1. Se₈SnW₃ (P-3m1, trigonal): r²SCAN+rVV10 cell volume per atom 22.6 Å^3/atom
2. In4PAs3 (Pmn21): PET-MAD-S 1.6+D3(BJ) (machine-learned potential) cell volume per atom 27.3 Å^3/atom
3. AgAsCs₂ (Cmcm, orthorhombic): DFT (r2SCAN) cell volume per atom 37.1 Å^3/atom
4. Ba2P (Fd-3m): DFT (r2SCAN) cell volume per atom 50.0 Å^3/atom